Crystal & System & Theory & Remark & Result \\
\hline
As-doped 3C-SiC (F-43m, 4.5×10²⁰ cm⁻³, 0.926% of Si sites substituted) & periodic array of neutral dopants, at the undoped r2SCAN lattice, no spin-orbit coupling & r2SCAN meta-GGA & not checked against measurements & free-electron density normalized to the dopant density (n/N_dop) 1 \\
2H-MoSe₂ (space group P63/mmc) with Re replacing 3.12% of the Mo atoms (5.0×10²⁰ cm⁻³) & bulk layered crystal, periodic array of neutral dopants, at the undoped r2SCAN+rVV10 lattice, no spin-orbit coupling & r2SCAN on r2SCAN+rVV10 geometries & not checked against measurements; one dopant per cell can't show mixed charge states & free-electron density normalized to the dopant density (n/N_dop) 1 \\
bulk ZnO (P63mc) in which fluorine occupies 2.78% of the oxygen positions (impurity density 1.2×10²¹ cm⁻³) & periodic array of neutral dopants, at the undoped r2SCAN lattice, no spin-orbit coupling & HSE06 on r2SCAN geometries & not checked against measurements & free-electron density normalized to the dopant density (n/N_dop) 1; theoretical undoped host band gap 2.514 eV \\
F-43m phase of InAs with Si-for-In substitution at 6.25% of the In positions (doping level 1.1×10²¹ cm⁻³) & periodic array of neutral dopants, at the undoped r2SCAN+rVV10 lattice, no spin-orbit coupling & LAK on r2SCAN geometries & not checked against measurements & free-electron density normalized to the dopant density (n/N_dop) 1 \\
In-site-doped In₂O₃ (Ia-3) with [W]/([W] + [In]) = 3.12% (9.5×10²⁰ cm⁻³) & periodic array of neutral dopants, site beside 6 O, at the undoped r2SCAN lattice, site symmetry 2, no spin-orbit coupling & TASK on r2SCAN geometries & not checked against measurements; another form is close in energy, and other methods may prefer it; one dopant per cell can't show mixed charge states & free-electron density normalized to the dopant density (n/N_dop) 1 \\
Ti-substituted InGaZnO₄ (R3m, 11.1% of the Zn sublattice, 1.4×10²¹ cm⁻³) & crystal with Ga and Zn in separate layers, periodic array of neutral dopants, at the undoped r2SCAN lattice, no spin-orbit coupling & LAK on r2SCAN geometries & not checked against measurements; one dopant per cell can't show mixed charge states & free-electron density normalized to the dopant density (n/N_dop) 1 \\
3C polytype of SiC (F-43m) with tellurium substituting for 3.12% of the carbon at a dopant density of 1.5×10²¹ cm⁻³ & periodic array of neutral dopants, at the undoped r2SCAN lattice, no spin-orbit coupling & LAK on r2SCAN geometries & not checked against measurements & free-electron density normalized to the dopant density (n/N_dop) 2 \\
Sb-doped 3C-SiC (F-43m, 4.5×10²⁰ cm⁻³, 0.926% of Si sites substituted) & periodic array of neutral dopants, at the undoped r2SCAN lattice, no spin-orbit coupling & TASK on r2SCAN geometries & not checked against measurements & free-electron density normalized to the dopant density (n/N_dop) 1 \\
F-substituted InGaZnO₄ (R3m, 2.78% of the O sublattice, 1.4×10²¹ cm⁻³) & crystal with Ga and Zn in separate layers, periodic array of neutral dopants, site beside 1 Ga and 3 Zn, at the undoped r2SCAN lattice, site symmetry m, no spin-orbit coupling & HSE06 on r2SCAN geometries & not checked against measurements; another form is close in energy, and other methods may prefer it & free-electron density normalized to the dopant density (n/N_dop) 1 \\
hexagonal ZnO (P63mc) in which F substitutes for 1.39% of the O (dopant concentration 5.9×10²⁰ cm⁻³) & periodic array of neutral dopants, at the undoped r2SCAN lattice, no spin-orbit coupling & TASK on r2SCAN geometries & not checked against measurements & free-electron density normalized to the dopant density (n/N_dop) 1 \\
Si (Fd-3m) substitutionally doped with 1.5×10²¹ cm⁻³ Bi (3.12 at.%) & periodic array of neutral dopants, at the undoped r2SCAN lattice, no spin-orbit coupling & r2SCAN meta-GGA & not checked against measurements & free-electron density normalized to the dopant density (n/N_dop) 1 \\
Bi-doped 3C-SiC (F-43m, 4.5×10²⁰ cm⁻³, 0.926% of Si sites substituted) & periodic array of neutral dopants, at the undoped r2SCAN lattice, no spin-orbit coupling & r2SCAN meta-GGA & not checked against measurements & free-electron density normalized to the dopant density (n/N_dop) 1 \\
3C polytype of SiC (F-43m) with arsenic substituting for 6.25% of the carbon at a dopant density of 3.0×10²¹ cm⁻³ & periodic array of neutral dopants, at the undoped r2SCAN lattice, no spin-orbit coupling & HSE06 on r2SCAN geometries & not checked against measurements & free-electron density normalized to the dopant density (n/N_dop) 1; theoretical undoped host band gap 2.223 eV \\
0.463 at.% Bi-substituted Ge (Fd-3m, impurity density 2.0×10²⁰ cm⁻³) & periodic array of neutral dopants, at the undoped r2SCAN lattice, no spin-orbit coupling, conduction band edge taken at L & r2SCAN meta-GGA & not checked against measurements & free-electron density normalized to the dopant density (n/N_dop) 1 \\
InGaZnO4 (R3m) with H on 6.25% of the O sites (3.1×10²¹ cm⁻³) & crystal with Ga and Zn in separate layers, periodic array of neutral dopants, site beside 1 Ga and 3 Zn, at the undoped r2SCAN lattice, no spin-orbit coupling & LAK on r2SCAN geometries & not checked against measurements & free-electron density normalized to the dopant density (n/N_dop) 1 \\
0.781 at.% Sb-substituted Ge (Fd-3m, impurity density 3.4×10²⁰ cm⁻³) & periodic array of neutral dopants, at the undoped r2SCAN lattice, no spin-orbit coupling, conduction band edge taken at L & LAK on r2SCAN geometries & not checked against measurements & free-electron density normalized to the dopant density (n/N_dop) 1 \\
InAs (F-43m) with Si on 3.12% of the In sites (5.6×10²⁰ cm⁻³) & periodic array of neutral dopants, at the undoped r2SCAN+rVV10 lattice, no spin-orbit coupling & TASK on r2SCAN geometries & not checked against measurements & free-electron density normalized to the dopant density (n/N_dop) 1 \\
Zr-doped β-Ga₂O₃ (C2/m, 1.67% of Ga sites substituted, 6.3×10²⁰ cm⁻³) & periodic array of neutral dopants, site beside 6 O, at the undoped r2SCAN lattice, no spin-orbit coupling & TASK on r2SCAN geometries & not checked against measurements & free-electron density normalized to the dopant density (n/N_dop) 1 \\
As-doped 3C-SiC (F-43m, 7.6×10²⁰ cm⁻³, 1.56% of Si sites substituted) & periodic array of neutral dopants, at the undoped r2SCAN lattice, no spin-orbit coupling & HSE06 on r2SCAN geometries & not checked against measurements & free-electron density normalized to the dopant density (n/N_dop) 1; theoretical undoped host band gap 2.223 eV \\
3C polytype of SiC (F-43m) with bismuth substituting for 3.7% of the carbon at a dopant density of 1.8×10²¹ cm⁻³ & periodic array of neutral dopants, at the undoped r2SCAN lattice, no spin-orbit coupling & LAK on r2SCAN geometries & not checked against measurements & free-electron density normalized to the dopant density (n/N_dop) 1 \\
SnO2 (P42/mnm) with Nb on 2.08% of the Sn sites (5.7×10²⁰ cm⁻³) & periodic array of neutral dopants, at the undoped r2SCAN lattice, no spin-orbit coupling & LAK on r2SCAN geometries & not checked against measurements; one dopant per cell can't show mixed charge states; dopant states pin the Fermi level, so the carrier count is an estimate & free-electron density normalized to the dopant density (n/N_dop) 0.74 \\
F-substituted InGaZnO₄ (R3m, 6.25% of the O sublattice, 3.1×10²¹ cm⁻³) & crystal with Ga and Zn in separate layers, periodic array of neutral dopants, site beside 1 Ga and 3 Zn, at the undoped r2SCAN lattice, site symmetry 3m, no spin-orbit coupling & HSE06 on r2SCAN geometries & not checked against measurements; another form is close in energy, and other methods may prefer it & free-electron density normalized to the dopant density (n/N_dop) 1 \\
Bi-doped Si₃Ge (P-4m2, 0.694% of Si sites substituted, 2.5×10²⁰ cm⁻³) & ordered alloy, periodic array of neutral dopants, site beside 2 Si and 2 Ge, at the undoped r2SCAN lattice, site symmetry mm2, no spin-orbit coupling & r2SCAN meta-GGA & not checked against measurements; another form is close in energy, and other methods may prefer it & free-electron density normalized to the dopant density (n/N_dop) 1 \\
Zr-substituted InGaZnO₄ (R3m, 11.1% of the Zn sublattice, 1.4×10²¹ cm⁻³) & crystal with Ga and Zn in separate layers, periodic array of neutral dopants, at the undoped r2SCAN lattice, no spin-orbit coupling & HSE06 on r2SCAN geometries & not checked against measurements & free-electron density normalized to the dopant density (n/N_dop) 2; theoretical undoped host band gap 2.995 eV \\